Relaxed structures from a DFT study of the ligand transfer F* + B(CH3)3 → CH3* + BF(CH3)2, which hands CH3 to a top Hf atom (originally bonded to 6 F) on HfF4(100)

They can include metastable forms and reference structures, such as a clean host or a free molecule. Learned potentials proposed many of the starting structures, and made any amorphous part.

A slab (BC3F128H9Hf32), relaxed in r2SCAN+rVV10 with the first 54 atoms held:
173
Lattice="12.5099 0 0 -3.1301 12.1119 0 0 0 30" pbc="T T F"
F 6.862 3.337 6
F -0.847 4.198 6.009
F -0.958 9.393 6
F 3.844 10.254 6.009
F 12.185 1.041 6.611
F 3.534 3.062 6.595
F 4.365 7.097 6.611
F 8.224 9.118 6.595
F 9.27 5.714 6.898
F 1.45 11.769 6.898
F 7.005 0.626 7.086
F -0.815 6.682 7.086
F 9.272 3.13 7.294
F 1.452 9.186 7.294
Hf 7.364 2.529 7.61
Hf 10.753 4.718 7.566
Hf -0.456 8.585 7.61
Hf 2.933 10.774 7.566
F 1.586 2.205 8.095
F 6.276 8.261 8.095
F 4.196 5.037 8.199
F 8.885 11.093 8.199
F 5.468 2.561 8.308
F 10.158 8.617 8.308
F 11.482 2.902 8.389
F 3.661 8.958 8.389
Hf -0.117 1.059 8.47
Hf 3.429 3.119 8.461
Hf 4.573 7.115 8.47
Hf 8.118 9.175 8.461
F 7.421 4.031 8.985
F -0.319 5.206 9.028
F -0.399 10.087 8.985
F 4.371 11.262 9.028
F 1.973 4.347 9.243
F 6.662 10.404 9.243
F 10.512 0.708 9.254
F 3.602 1.217 9.28
F 8.157 1.512 9.276
F 6.129 6.044 9.302
F 2.691 6.764 9.254
F 8.292 7.274 9.28
F 0.337 7.568 9.277
F -1.691 12.1 9.302
F 9.638 5.04 9.384
F 1.818 11.096 9.384
F 0.243 1.979 10.409
F 4.248 3.604 10.396
Hf 7.881 5.522 10.368
Hf 1.084 5.927 10.354
F 4.932 8.034 10.409
F 8.938 9.661 10.396
Hf 0.06 11.578 10.368
Hf 5.774 11.983 10.354
F 7.158 0.313 11.416
F 6.288 4.601 11.415
F 2.782 5.4 11.413
F -0.669 6.361 11.405
F -1.536 10.656 11.412
F 7.467 11.456 11.416
F 4.664 0.399 11.498
F 2.288 0.922 11.518
F 9.434 1.51 11.524
F 8.665 3.913 11.466
F 0.611 4.204 11.45
F 9.351 6.444 11.508
F 6.979 6.979 11.523
F 1.619 7.565 11.518
F 0.838 9.97 11.459
F 5.3 10.259 11.453
F 0.001 0.391 12.346
Hf 0.916 2.273 12.333
Hf 4.387 4.429 12.312
F 4.693 6.448 12.347
Hf 5.603 8.326 12.336
Hf 9.074 10.484 12.311
F 2.787 3.083 12.363
F 7.47 9.141 12.37
F 5.172 2.576 12.74
F 11.423 2.571 12.712
F 3.603 8.631 12.705
F 9.853 8.627 12.735
Hf 5.957 0.713 13.112
F 7.555 2.063 13.118
Hf 9.432 2.869 13.131
F 10.341 4.754 13.084
Hf 10.656 6.769 13.108
F -0.27 8.129 13.076
Hf 1.61 8.927 13.122
F 2.509 10.813 13.056
F 0.897 3.618 13.927
F 5.696 4.773 13.932
F -0.2 5.79 13.923
F 5.578 9.668 13.936
F -2.123 10.816 13.919
F 4.463 11.824 13.941
F 4.012 0.518 13.981
F 9.735 0.975 14.028
F 1.61 1.222 14.027
F 8.091 4.199 14.005
F 3.175 4.915 13.964
F 8.719 6.591 14.003
F 1.917 7.054 14.031
F 6.291 7.273 14.049
F 0.261 10.235 14.019
F 7.864 10.967 13.977
F 6.063 1.425 15.045
F -1.713 7.5 15.033
F 2.364 9.286 15.033
F 10.179 3.19 15.052
Hf 1.435 5.27 15.075
Hf 7.166 5.69 15.096
Hf 6.11 11.322 15.071
Hf -0.669 11.742 15.083
F 2.308 3.667 16.039
F 7.014 9.712 16.026
F 8.305 0.77 16.144
F -0.178 4.426 16.138
F -2.449 12.092 16.134
F 6.766 3.892 16.166
F 8.917 5.205 16.199
F 5.42 5.955 16.234
F 0.513 6.823 16.173
F -1.089 9.983 16.19
F 4.537 10.466 16.187
F 1.082 11.278 16.196
F 2.821 1.169 16.406
F 2.816 6.073 16.404
F 7.521 7.207 16.433
F 7.445 12.1 16.477
Hf 6.874 2.003 16.981
Hf 10.466 4.109 16.986
Hf -0.934 8.064 16.972
F 9.559 8.464 17.038
Hf 2.635 10.167 16.976
F 11.519 2.275 17.147
F 4.868 2.431 17.1
F 3.577 8.303 17.083
F 8.8 2.887 17.261
F 10.894 6.126 17.344
F 0.951 8.976 17.26
F 6.194 0.068 17.352
Hf 12.03 0.439 17.836
Hf 4.208 6.523 17.845
Hf 7.646 8.813 17.839
Hf 2.875 2.68 17.863
F 3.916 4.515 18.067
F 5.795 7.761 18.133
F 8.96 10.557 18.126
F 1.293 1.198 18.372
F 1.444 3.776 18.494
F 6.526 10.174 18.588
F 6.862 2.199 18.847
F -1.007 8.271 18.834
F 2.758 10.072 18.845
F 10.537 4.039 18.856
H 6.192 5.746 18.99
F 3.063 6.809 19.313
F 8.215 7.842 19.357
F 11.153 0.707 19.466
F 3.625 2.063 19.477
H 5.529 4.3 19.812
C 5.804 5.343 19.944
H 6.757 5.361 20.501
H 6.002 8.159 20.694
B 4.922 6.181 20.982
H 4.295 8.279 21.157
H 3.329 4.664 21.297
C 5.209 7.689 21.274
C 3.95 5.351 21.878
H 5.468 7.788 22.335
H 4.55 4.708 22.537
H 3.308 5.959 22.516
